Simulation summary

Crystal & Symmetry & Method & Remark & Energy per atom referenced to the Pmmn atomic arrangement [meV per atom] \\
\hline
triclinic ordered Rb$_{0.5}$K$_{0.5}$C & P$\bar{1}$, triclinic & HSEsol & doubtful: it includes the strain energy of another functional's geometry & 20.50 \\
orthorhombic MoNbS$_{4}$ & Amm2, orthorhombic & HISS & doubtful: it includes the strain energy of another functional's geometry & 10.76 \\
orthorhombic ordered MgS$_{0.5}$Se$_{0.5}$ & Fmmm, orthorhombic & rSCAN & doubtful: it includes the strain energy of another functional's geometry & 0.141 \\
monoclinic La$_{2}$AsSe & C2/c, monoclinic & LDA & doubtful: it includes the strain energy of another functional's geometry & -4.009 \\